Formula & Symmetry & System & Theory & Total magnetic moment per cell [μ_B] & Largest local spin magnetic moment μ_spin [μ_B] \\
\hline
CuSnF6 & P-1, #2 & substitutional aluminum on the tin site (Al_Sn), 1 in 4 & r²SCAN & 5 & 0.991 \\